First-principles data

Crystal, System, Theory, Remark, ²⁷Al Fermi contact coupling A_iso [MHz], ²⁷Al anisotropic hyperfine constant b (A∥ = a + 2b) [MHz]
wurtzite AlN, "substitutional O impurity at the N site complexed with a substitutional Hf impurity at the Al site (O_{N}–Hf_{Al}), charge +1, spin 1/2, about C1 symmetry, nucleus: Al with 4 N at 1.88 to 1.90 Å, 5.32 Å from the atom with the most spin", DD-PBE0 on HSE06 geometries, the isotropic part lacks core polarization, 25.2, 1.68